First-principles data

| Crystal | Symmetry | System | Functional | Shortest boron-rhodium distance [angstrom] | off-center displacement of B from the vacancy at the nearest ideal Rh site [angstrom] |
|---|---|---|---|---|---|
| Rh (rhodium metal) | Fm-3m, No. 225 | B trapped at a vacancy, B in 5-fold Rh coordination | DFT (r2SCAN) | 2.05 | 1.19 |